{"formula": "the aqueous conversion of [Co(C3H5O3)(H2O)5]⁺ (octahedral, quartet, ligand bound by 1 carboxyl O, protonated at alcohol O) to [Co(C3H5O3)(H2O)3]⁺ (trigonal bipyramidal, quartet, ligand bound by 1 alcohol OH and 1 carboxyl O, protonated at coordinated alcohol O)", "case": "balanced by liquid water; ligand, in any protonation state: L-lactate", "xc": "PBE0-D3(BJ)/SMD//B3LYP-D4 with no outer waters", "remark": "not checked against measurements", "standard Gibbs energy change at 25 °C [kJ/mol]": 4.4}
{"formula": "the aqueous conversion of [Zr(C2H3O2)(OH)(H2O)6]²⁺ (dodecahedral, singlet, ligand bound by 1 carboxyl O) to [Zr(C2H3O2)(OH)(H2O)4]²⁺ (pentagonal bipyramidal, singlet, ligand bound by 2 carboxyl O)", "case": "balanced by liquid water; ligand, in any protonation state: acetate", "xc": "ωB97M-V/SMD//B3LYP-D4 with no outer waters", "remark": "not checked against measurements", "standard Gibbs energy change at 25 °C [kJ/mol]": -21.2}
{"formula": "aqueous conversion of [Ni(C2H4NO2)(H2O)4]⁺ (octahedral, triplet, ligand bound by 1 O on N and 1 carbonyl O, protonated at amide N) to [Ni(C2H4NO2)(H2O)3]⁺ (square pyramidal, triplet, ligand bound by 1 O on N and 1 carbonyl O, protonated at amide N)", "case": "balanced by liquid water; ligand, in any protonation state: acetohydroxamate", "xc": "r²SCAN-D4/SMD//B3LYP-D4 with no outer waters", "remark": "not checked against measurements; a structure keeps a stray imaginary mode", "standard Gibbs energy change at 25 °C [kJ/mol]": 22.6}
{"formula": "aqueous conversion of [Bi(C2H8NO)(OH)(H2O)5]³⁺ (distorted pentagonal bipyramidal, singlet, ligand bound by 1 alcohol OH, protonated at amine N and coordinated alcohol O) to [Bi(C2H8NO)(OH)(H2O)4]³⁺ (pentagonal pyramidal, singlet, ligand bound by 1 alcohol OH, protonated at amine N and coordinated alcohol O)", "case": "balanced by liquid water; ligand, in any protonation state: ethanolamine", "xc": "PBE0-D3(BJ)/SMD//B3LYP-D4 with no outer waters", "remark": "not checked against measurements", "standard Gibbs energy change at 25 °C [kJ/mol]": -4.0}
{"formula": "aqueous conversion of [Bi(HO2)2(H2O)4]⁺ (roughly octahedral, singlet, ligand bound by 2 O, protonated at O ×2) to [Bi(HO2)2(H2O)5]⁺ (pentagonal bipyramidal, singlet, ligand bound by 2 O, protonated at O ×2)", "case": "balanced by liquid water; ligand, in any protonation state: peroxide", "xc": "LC-ωPBE-D3(BJ)/SMD//B3LYP-D4 with no outer waters", "remark": "not checked against measurements", "standard Gibbs energy change at 25 °C [kJ/mol]": 18.4}
{"formula": "aqueous conversion of [CuF(H2O)2] (T-shaped, singlet) to [CuF(H2O)] (linear, singlet)", "case": "balanced with H2O(l)", "xc": "LC-ωPBE-D3(BJ)/SMD//B3LYP-D4 with no outer waters", "remark": "not checked against measurements", "standard Gibbs energy change at 25 °C [kJ/mol]": -8.7}
{"formula": "aqueous conversion of [Cu(C4H5O6)(H2O)5]⁺ (octahedral, doublet, ligand bound by 1 carboxyl O, protonated at alcohol O ×2 and carboxyl O) to [Cu(C4H5O6)(H2O)3]⁺ (square pyramidal, doublet, ligand bound by 1 alcohol OH and 1 carboxyl O, protonated at alcohol O, carboxyl O and coordinated alcohol O)", "case": "balanced by liquid water; ligand, in any protonation state: L-tartrate", "xc": "ωB97M-V/SMD//B3LYP-D4 with 12 explicit outer waters and a learned potential's vibrations", "remark": "not checked against measurements; unsure by about 10 kJ/mol", "standard Gibbs energy change at 25 °C [kJ/mol]": 2.0}
{"formula": "aqueous conversion of [Hf(C2H5NO2)(OH)2(H2O)3]²⁺ (distorted pentagonal bipyramidal, singlet, ligand bound by 2 carboxyl O, protonated at amine N) to [Hf(C2H5NO2)(OH)2(H2O)5]²⁺ (dodecahedral, singlet, ligand bound by 1 carboxyl O, protonated at amine N)", "case": "balanced by liquid water; ligand, in any protonation state: glycinate", "xc": "ωB97M-V/SMD//B3LYP-D4 with no outer waters", "remark": "not checked against measurements", "standard Gibbs energy change at 25 °C [kJ/mol]": 25.9}
{"formula": "aqueous conversion of [NbOF2(OH)3]²⁻ (octahedral, singlet) to [NbO2F2(OH)]²⁻ (trigonal bipyramidal, singlet)", "case": "balanced with H2O(l)", "xc": "ωB97M-V/SMD//B3LYP-D4 with no outer waters", "remark": "not checked against measurements", "standard Gibbs energy change at 25 °C [kJ/mol]": 10.8}
{"formula": "aqueous conversion of [La(NH3)(OH)(H2O)7]²⁺ (tricapped trigonal prismatic, singlet) to [La(NH3)(OH)(H2O)6]²⁺ (square antiprismatic, singlet)", "case": "balanced with H2O(l)", "xc": "r²SCAN-D4/SMD//B3LYP-D4 with no outer waters", "remark": "not checked against measurements", "standard Gibbs energy change at 25 °C [kJ/mol]": -5.6}
{"formula": "the aqueous conversion of [Ta(C3H6NO3)(OH)4] (octahedral, singlet, ligand bound by 1 alcohol O and 1 carboxyl O, protonated at amine N) to [Ta(C3H5NO3)(OH)3(H2O)] (pentagonal bipyramidal, singlet, ligand bound by 1 alcohol O, 1 amine N and 1 carboxyl O)", "case": "balanced by liquid water; ligand, in any protonation state: L-serinate", "xc": "ωB97M-V/SMD//B3LYP-D4 with no outer waters", "remark": "not checked against measurements", "standard Gibbs energy change at 25 °C [kJ/mol]": 12.0}
{"formula": "aqueous conversion of [Co(C2H8N2)(OH)(H2O)2]⁺ (trigonal bipyramidal, quartet, ligand bound by 2 amine N) to [Co(C2H8N2)(OH)(H2O)]⁺ (tetrahedral, quartet, ligand bound by 2 amine N)", "case": "balanced by liquid water; ligand, in any protonation state: ethylenediamine", "xc": "r²SCAN-D4/SMD//B3LYP-D4 with no outer waters", "remark": "not checked against measurements", "standard Gibbs energy change at 25 °C [kJ/mol]": 3.1}
{"formula": "aqueous conversion of [SbCl2(OH)(H2O)] (seesaw, singlet) to [SbCl2(OH)(H2O)2] (square pyramidal, singlet)", "case": "balanced with H2O(l)", "xc": "ωB97M-V/SMD//B3LYP-D4 with no outer waters", "remark": "not checked against measurements", "standard Gibbs energy change at 25 °C [kJ/mol]": 9.2}
{"formula": "the aqueous conversion of [Cu(CH5N)(H2O)3]⁺ (roughly seesaw, singlet, ligand bound by 1 amine N) to [Cu(CH5N)(H2O)2]⁺ (T-shaped, singlet, ligand bound by 1 amine N)", "case": "balanced by liquid water; ligand, in any protonation state: methylamine", "xc": "LC-ωPBE-D3(BJ)/SMD//B3LYP-D4 with no outer waters", "remark": "not checked against measurements", "standard Gibbs energy change at 25 °C [kJ/mol]": -11.6}
{"formula": "the aqueous conversion of [CoCl3(H2O)3] (octahedral, singlet) to [CoCl3(H2O)2] (trigonal bipyramidal, quintet)", "case": "balanced by liquid water", "xc": "PBE0-D3(BJ)/SMD//B3LYP-D4 with no outer waters", "remark": "not checked against measurements", "standard Gibbs energy change at 25 °C [kJ/mol]": -32.0}
{"formula": "aqueous conversion of [B(OH)4]⁻ (tetrahedral, singlet) to [BO(OH)2]⁻ (trigonal planar, singlet)", "case": "balanced with H2O(l)", "xc": "ωB97M-V/SMD//B3LYP-D4 with no outer waters", "remark": "not checked against measurements", "standard Gibbs energy change at 25 °C [kJ/mol]": 9.2}
{"formula": "aqueous conversion of [Sc(NH3)(H2O)7]³⁺ (square antiprismatic, singlet) to [Sc(NH3)(H2O)5]³⁺ (octahedral, singlet)", "case": "balanced with H2O(l)", "xc": "LC-ωPBE-D3(BJ)/SMD//B3LYP-D4 with no outer waters", "remark": "not checked against measurements", "standard Gibbs energy change at 25 °C [kJ/mol]": -21.6}
{"formula": "the aqueous conversion of [Mn(C2H7NO)(H2O)4]²⁺ (octahedral, sextet, ligand bound by 1 alcohol OH and 1 amine N, protonated at coordinated alcohol O) to [Mn(C2H7NO)(H2O)3]²⁺ (trigonal bipyramidal, sextet, ligand bound by 1 alcohol OH and 1 amine N, protonated at coordinated alcohol O)", "case": "balanced by liquid water; ligand, in any protonation state: ethanolamine", "xc": "r²SCAN-D4/SMD//B3LYP-D4 with no outer waters", "remark": "not checked against measurements", "standard Gibbs energy change at 25 °C [kJ/mol]": 15.9}
{"formula": "aqueous conversion of [MoO2(C2H2O4)(C2O4)(OH)]⁻ (distorted octahedral, singlet, ligand bound by 3 carboxyl O, protonated at carboxyl O ×2) to [MoO2(C2HO4)(C2O4)(H2O)]⁻ (octahedral, singlet, ligand bound by 3 carboxyl O, protonated at carboxyl O)", "case": "balanced by liquid water; ligand, in any protonation state: oxalate", "xc": "PBE0-D3(BJ)/SMD//B3LYP-D4 with no outer waters", "remark": "not checked against measurements", "standard Gibbs energy change at 25 °C [kJ/mol]": 7.3}
{"formula": "aqueous conversion of [Bi(C2H6O7P2)(H2O)6]⁺ (dodecahedral, singlet, ligand bound by 2 phosphoryl O, protonated at alcohol O and phosphoryl O ×2) to [Bi(C2H6O7P2)(H2O)4]⁺ (octahedral, singlet, ligand bound by 2 phosphoryl O, protonated at alcohol O and phosphoryl O ×2)", "case": "balanced by liquid water; ligand, in any protonation state: 1-hydroxyethane-1,1-diphosphonate", "xc": "ωB97M-V/SMD//B3LYP-D4 with no outer waters", "remark": "not checked against measurements", "standard Gibbs energy change at 25 °C [kJ/mol]": -1.6}
{"formula": "the aqueous conversion of [Si(C6H6O7)(OH)2(H2O)] (trigonal bipyramidal, singlet, ligand bound by 1 alcohol O and 1 carboxyl O, protonated at carboxyl O ×2) to [Si(C6H7O7)(OH)3] (tetrahedral, singlet, ligand bound by 1 alcohol O, protonated at carboxyl O ×3)", "case": "balanced by liquid water; ligand, in any protonation state: citrate", "xc": "r²SCAN-D4/SMD//B3LYP-D4 with no outer waters", "remark": "not checked against measurements", "standard Gibbs energy change at 25 °C [kJ/mol]": 4.2}
{"formula": "aqueous conversion of [Ga(C4H4O5)(H2O)3]⁺ (octahedral, singlet, ligand bound by 1 alcohol OH and 2 carboxyl O, protonated at coordinated alcohol O) to [Ga(C4H4O5)(H2O)4]⁺ (octahedral, singlet, ligand bound by 1 alcohol O and 1 carboxyl O, protonated at carboxyl O)", "case": "balanced by liquid water; ligand, in any protonation state: L-malate", "xc": "ωB97M-V/SMD//B3LYP-D4 with 12 explicit outer waters and a learned potential's vibrations", "remark": "not checked against measurements; unsure by about 10 kJ/mol", "standard Gibbs energy change at 25 °C [kJ/mol]": 5.0}
{"formula": "aqueous conversion of [Co(C5H5N)(H2O)5]²⁺ (octahedral, quartet, ligand bound by 1 ring N) to [Co(C5H5N)(H2O)4]²⁺ (trigonal bipyramidal, quartet, ligand bound by 1 ring N)", "case": "balanced by liquid water; ligand, in any protonation state: pyridine", "xc": "ωB97M-V/SMD//B3LYP-D4 with no outer waters", "remark": "not checked against measurements", "standard Gibbs energy change at 25 °C [kJ/mol]": 21.0}
{"formula": "aqueous conversion of [Zn(CH5N)(H2O)5]²⁺ (octahedral, singlet, ligand bound by 1 amine N) to [Zn(CH5N)(H2O)4]²⁺ (trigonal bipyramidal, singlet, ligand bound by 1 amine N)", "case": "balanced by liquid water; ligand, in any protonation state: methylamine", "xc": "ωB97M-V/SMD//B3LYP-D4 with no outer waters", "remark": "not checked against measurements", "standard Gibbs energy change at 25 °C [kJ/mol]": 3.9}
{"formula": "aqueous conversion of [Cu(C2H8N2)(OH)(H2O)2]⁺ (square pyramidal, doublet, ligand bound by 2 amine N) to [Cu(C2H8N2)(OH)(H2O)]⁺ (square planar, doublet, ligand bound by 2 amine N)", "case": "balanced by liquid water; ligand, in any protonation state: ethylenediamine", "xc": "PBE0-D3(BJ)/SMD//B3LYP-D4 with no outer waters", "remark": "not checked against measurements", "standard Gibbs energy change at 25 °C [kJ/mol]": -1.8}
{"formula": "aqueous conversion of [Si(C4H3O6)(OH)3]²⁻ (trigonal bipyramidal, singlet, ligand bound by 1 alcohol O and 1 carboxyl O, protonated at alcohol O) to [Si(C4H3O6)(OH)3]²⁻ (tetrahedral, singlet, ligand bound by 1 alcohol O, protonated at alcohol O)", "case": "ligand, in any protonation state: L-tartrate", "xc": "PBE0-D3(BJ)/SMD//B3LYP-D4 with no outer waters", "remark": "not checked against measurements", "standard Gibbs energy change at 25 °C [kJ/mol]": 8.1}
{"formula": "aqueous conversion of [Ce(OH)(H2O)7]³⁺ (dodecahedral, singlet) to [Ce(OH)(H2O)8]³⁺ (capped square antiprismatic, singlet)", "case": "balanced with H2O(l)", "xc": "ωB97M-V/SMD//B3LYP-D4 with 12 explicit outer waters and a learned potential's vibrations", "remark": "not checked against measurements; unsure by about 10 kJ/mol", "standard Gibbs energy change at 25 °C [kJ/mol]": 13.0}
{"formula": "the aqueous conversion of [Pb(C3H4N2)(OH)(H2O)2]⁺ (seesaw, singlet, ligand bound by 1 ring N, protonated at ring N) to [Pb(C3H4N2)(OH)(H2O)3]⁺ (square pyramidal, singlet, ligand bound by 1 ring N, protonated at ring N)", "case": "balanced by liquid water; ligand, in any protonation state: imidazole", "xc": "ωB97M-V/SMD//B3LYP-D4 with 12 explicit outer waters and a learned potential's vibrations", "remark": "not checked against measurements; unsure by about 10 kJ/mol", "standard Gibbs energy change at 25 °C [kJ/mol]": 22.0}
{"formula": "process [GeF3(OH)(H2O)2](aq) → [GeF3(OH)(H2O)](aq) (octahedral singlet to trigonal bipyramidal singlet)", "case": "balanced with H2O(l)", "xc": "PBE0-D3(BJ)/SMD//B3LYP-D4 with no outer waters", "remark": "not checked against measurements", "standard Gibbs energy change at 25 °C [kJ/mol]": -1.1}
{"formula": "aqueous conversion of [Co(NCS)(H2O)5]⁺ (octahedral, quartet, ligand bound by 1 N) to [Co(NCS)(H2O)4]⁺ (trigonal bipyramidal, quartet, ligand bound by 1 N)", "case": "balanced by liquid water; ligand, in any protonation state: thiocyanate", "xc": "PBE0-D3(BJ)/SMD//B3LYP-D4 with no outer waters", "remark": "not checked against measurements", "standard Gibbs energy change at 25 °C [kJ/mol]": 12.1}
{"formula": "aqueous conversion of [ScF5(H2O)]²⁻ (octahedral, singlet) to [ScF5]²⁻ (trigonal bipyramidal, singlet)", "case": "balanced with H2O(l)", "xc": "ωB97M-V/SMD//B3LYP-D4 with no outer waters", "remark": "not checked against measurements", "standard Gibbs energy change at 25 °C [kJ/mol]": 3.6}
{"formula": "aqueous conversion of [Y(NH3)(OH)(H2O)6]²⁺ (dodecahedral, singlet) to [Y(NH3)(OH)(H2O)5]²⁺ (capped octahedral, singlet)", "case": "balanced with H2O(l)", "xc": "PBE0-D3(BJ)/SMD//B3LYP-D4 with no outer waters", "remark": "not checked against measurements", "standard Gibbs energy change at 25 °C [kJ/mol]": -6.3}